DFT results

oxygen vacancy with incorporated nitrogen near the interface between amorphous Al2O3 and the amorphous InGaZn4O7 beneath it, 0.1 angstroms inside the Al2O3 (amorphous) from interface 1 | TASK (remark: one site in one model; shallow levels aren't counted; includes a wider rearrangement of the stack) | stable charge with the Fermi level at the VBM of amorphous InGaZn4O7 2 e | stable charge with the Fermi level at the CBM of amorphous InGaZn4O7 -1 e